Simulation summary

DFT-HSE06 predicts that an N dangling bond (backed by two Si) with added F near the interface of nitrided SiO2 on Si(001) (depth in a-SiO2 = 2.0 Å, relative to interface 2) (remark: one site in one model; the site was built around H, so may be tight; a lower structure may be missing; not checked against measurements) has a binding energy (positive if bound) relative to interstitial F 5.5 Å into the amorphous SiO2 (Fermi level at the VBM of Si) of 0.10 eV, a binding energy (positive if bound) relative to interstitial F 5.5 Å into the amorphous SiO2 (Fermi level at mid-gap of Si) of -1.03 eV and a binding energy (positive if bound) relative to interstitial F 5.5 Å into the amorphous SiO2 (Fermi level at the CBM of Si) of -2.15 eV.